Calculated properties

| Compound | Space group | System | Functional | Remark | Result |
|---|---|---|---|---|---|
| TiSnSe4 | - | sheet, +4.8% biaxial strain in its plane | PBE | doubtful | average DOS within approximately ±0.2 eV of the Fermi level 0.338 states/eV per atom |
| SnGePb3 | No. 8 | - | vdW-DF-cx | - | average DOS within approximately ±0.2 eV of the Fermi level 0.209 states/eV per atom |
| Cs2InAuBr6 | No. 225 | - | PBEsol | - | volume 32.5 Å³/atom |
| AuCuP | No. 129 | - | PBEsol | - | average DOS within approximately ±0.2 eV of the Fermi level 0.371 states/eV per atom |